RhCu in P-6m2 by r²SCAN+rVV10 => magnetic moment 0.3 μB/atom
TiSnS2Se2 in P3m1, As on the S site (As_S) (next to 3 Sn), substituted fraction x = 1/8 by r²SCAN+rVV10 (remark: doubtful: the moment doesn't fit the electron count, so bands are partly filled on this k-mesh) => calculated HOMO-LUMO gap 0.000 eV
TaNbAsP(0 1 0) slab in Imm2, 3.4 Å thick by optB88-vdW (remark: doubtful: the gap is so narrow that the bands may be crossed or inverted) => calculated band gap E_g 0.0 eV
NiAs-type titanium monosulfide, neutral S self-interstitial (S_i), 36 atoms per supercell by PBEsol => density of states within about 0.4 eV of the Fermi energy 0.592 states/eV per atom
zinc blende ZnO(1 1 0) slab, 9.7 Å thick by TPSS => calculated lowest direct bandgap 1.218 eV [measured: bulk ZnO (zinc blende, F-43m): band gap 3.27 eV]
GaVC2(11-20) slab in P63mc, 4.9 Å thick by revPBE => workfunction 3.8 eV
Ta5Nb3C2N2 in Pm by r2SCAN => mean interatomic distance between niobium and its 3 nearest neighbouring atoms 2.194 Å, mean interatomic distance between tantalum and its 3 nearest neighbouring atoms 2.173 Å
diamond (carbon), (1 1 1) facet, H-terminated 8.2 Å slab by HSE06 => EA 0.8 eV